In$_{6}$Se$_{5}$S, free-standing 2D crystal; DFT (PBE); cell length a 4.042 Å; cell length b 20.99 Å; nearest-neighbor distance averaged over all atoms 2.643 Å; vertical distance between the top and bottom atoms 5.426 Å